Simulation summary

Calculations on CrPdOSe (Pm) (+1.5% strain applied along the [100] axis) with GGA-PBEsol yield a computed energy gap of 0.00 eV.
Calculations on RbNi2As2 (I4/mmm) with SevenNet-0 (machine-learned potential) (remark: doubtful: it relaxed to a cell whose proportions differ from the given one's by over 8%) yield a shear modulus (VRH average) of 19.72 GPa, a Young's modulus (Voigt–Reuss–Hill average) of 51.41 GPa, a single-crystal elastic constant C11 of 98.11 GPa, a single-crystal elastic constant C12 of 39.79 GPa, a single-crystal elastic constant C13 of 34.24 GPa and a single-crystal elastic constant C33 of 37.58 GPa.
Calculations on BiSbSe2Te (R3m) with LDA yield a shear modulus (VRH average) of 28.65 GPa, a Young's modulus (Voigt–Reuss–Hill average) of 71.46 GPa, a single-crystal elastic constant C11 of 93.24 GPa, a single-crystal elastic constant C12 of 27.86 GPa and a single-crystal elastic constant C13 of 32.03 GPa.
With r²SCAN, we obtain for Al4NPSb2 (R3m) a density of states within about 0.2 eV of the Fermi energy of 0.170 states/eV per atom.